Calculated properties

Calculations on a germanium vacancy near the interface of SiO2 with the (001) surface of relaxed Si0.25Ge0.75 (Si0.25Ge0.75 side of interface 2, d = 9.0 Å, NN = 3 Ge + 1 Si) with TASK (remark: one site in one model; one charge is only metastable; not converged with the cell's size; the same calculation in HSE06 missed its lab check) yield a thermodynamic charge transition level ε(-2/-3) referenced to the Si0.25Ge0.75 valence band maximum of 0.83 eV and a thermodynamic charge transition level ε(-3/-4) referenced to the Si0.25Ge0.75 valence band maximum of 1.26 eV.